First-principles data

According to r2SCAN on r2SCAN+rVV10 geometries, an O atom (bonded to Ru; accepting an H bond from O) of intact adsorbed RuO4 on hydroxylated monoclinic HfO₂(1̄11) slab carrying 2.3 terminal OH groups, 2.3 bridging OH groups and 2.3 H₂O molecules per square nanometer of surface (coverage 0.76 per nm²) (remark: a bond of the surface opens) has an O Bader charge (ground state) of -0.69 e.
At the r2SCAN level, the (Ti_Hf + Ga_Hf) complex in ordered Hf₀.₅Zr₀.₅O₂ [Pc, monoclinic] (polar orthorhombic phase, Hf and Zr in alternate (001) planes, charge -1) shows a net Bader charge of one oxygen atom located 3.2 Å from the centre of the defect of -1.29 e, an O Bader charge averaged over 2 atoms located 3.7 Å from the center of the defect of -1.33 e, an O Bader charge averaged over 2 atoms located 3.9 Å from the center of the defect of -1.33 e, a net Bader charge of one hafnium atom located 3.9 Å from the centre of the defect of 2.66 e, a net Bader charge of one oxygen atom located 4.2 Å from the centre of the defect of -1.29 e and a net Bader charge of one zirconium atom located 5.2 Å from the centre of the defect of 2.67 e.
According to r2SCAN on r2SCAN+rVV10 geometries, a surface O atom (bonded to Si, and to Zn of the adsorbate; 0.4 Å below the adsorbate-free surface's top heavy atom) beside the adsorbed product of the step O-ZnCl* + H → O-Zn* + HCl (earlier: ZnCl2 binds at O-H and loses Cl as HCl) on hydroxylated α-cristobalite SiO₂(101) (single silanols, 4.9 OH/nm²) (coverage 0.61 per nm²) (remark: the product may have lower forms) has an O Bader charge (ground state) of -1.47 e and a net Bader charge of the core-ionized oxygen atom, core-hole charge included of -0.85 e.
According to r2SCAN on r2SCAN+rVV10 geometries, an O atom (bonded to C and Si; one of 2 alike) of intact adsorbed (3-aminopropyl)triethoxysilane on amorphous Al2O3 with 7.2 OH per nm² (coverage 0.45 per nm²) (remark: one small patch, and a learned potential made the glass; the surface is metastable, as it has a lower form) has an O Bader charge (ground state) of -1.41 e, a net Bader charge of the core-ionized oxygen atom, core-hole charge included of -0.79 e, an adsorbate's uptake of Bader electrons in response to core ionisation (overstates the charge transfer) of 0.07 and an initial-state ΔBE(O 1s) range across like atoms (max − min) of 0.14 eV.